With r2SCAN+rVV10, we obtain for the reaction F* + H* → HF(g) (recombinative desorption) at two neighbouring top atoms (C-F and C-H) on otherwise H-capped (000-1) surface of the 4H polytype of SiC (0.98 nm² cell) a F-H distance at the transition state (a bond that the reaction forms) of 1.26 Å, a C-H distance at the transition state (a bond that the reaction breaks) of 1.30 Å, a C-F distance at the transition state (a bond that the reaction breaks) of 2.83 Å and a lower bound on the transition state's imaginary frequency of 1392 cm-1.